Computed values

* monoclinic hafnium oxide [No. 14], titanium–hydrogen defect pair (Ti$_{Hf}$–H$_{i}$), charge 0, spin 1/2, about C1 symmetry, nucleus: Hf with 7 O at 2.06 to 2.25 Å, 3.32 Å from the atom with the most spin: r²SCAN on HSE06 geometries (remark: hardly checked against measurements for such a metal; the isotropic part lacks core polarization) ¹⁷⁷Hf Fermi contact hyperfine interaction 9.74 MHz, ¹⁷⁷Hf dipolar HFC A$_{dip}$ (A∥ = A$_{iso}$ + 2A_dip) -0.24 MHz